Calculated properties

* Ni4Cu (space group I4/m), (110) surface, 11.7 Å film: vdW-DF-cx (remark: doubtful: it includes the strain energy of another functional's geometry) surface energy 3.3 J/m²
* ThCs2I6(111) (space group Fm-3m), 6.9 Å film: HSE surface energy 0.0 J/m²
* AgAuMn(110) (space group I4mm), 11.8 Å film: r2SCAN+rVV10 surface energy 1.3 J/m²
* Nb2Te3(010) (space group C2/m), 7.3 Å film: PET-OMAD-S (machine-learned potential) surface energy 0.9 J/m²
* Al6Sc2Y(10-10) (space group P6/mmm), 6.7 Å film: r2SCAN+SOC (remark: doubtful: it includes the strain energy of another functional's geometry) surface energy 1.4 J/m²
* Pd(0001) (space group R-3m), 6.8 Å film: rVV10 (remark: doubtful: it includes the strain energy of another functional's geometry) surface energy 1.5 J/m² [experiment: Pd (fcc, Fm-3m): mean surface energy 2.1 J/m²]
* Ba3Sr2Pt (space group Immm), (010) surface, 12.3 Å film: SevenNet-l3i5 (machine-learned potential) surface energy 0.1 J/m²
* Rh2YB2C(100) (space group I4/mmm), 9.4 Å film: r²SCAN surface energy 2.0 J/m²
* ScY2N3(010) (space group Immm), 9.5 Å film: LDA (remark: doubtful: it includes the strain energy of another functional's geometry) surface energy 1.3 J/m²
* SnPbSSe(10-10) (space group R-3m), 3.6 Å film: rMS-RPBEl (remark: doubtful: it includes the strain energy of another functional's geometry) surface energy 0.3 J/m²
* Al4Ag2La3(110) (space group C2/m), 8.5 Å film: r²SCAN surface energy 1.0 J/m²
* Zn2AgBO4(100) (space group I-42m), 4.7 Å film: GGA-PBEsol surface energy 1.4 J/m²
* La4YGa5 (space group P4/mmm), (101) surface, 7.2 Å film: LDA (remark: doubtful: it includes the strain energy of another functional's geometry) surface energy 1.2 J/m²
* ZnCaAs(100) (space group C2/m), 9.8 Å film: HSE (remark: doubtful: it includes the strain energy of another functional's geometry) surface energy 1.0 J/m²
* Al2AsBi(110) (space group I-42d), 6.4 Å film: HSE surface energy 0.6 J/m²
* Zn3CuNb2(10-10) (space group P63/mmc), 8.7 Å film: MACE-MPA-0 (machine-learned potential) surface energy 1.6 J/m²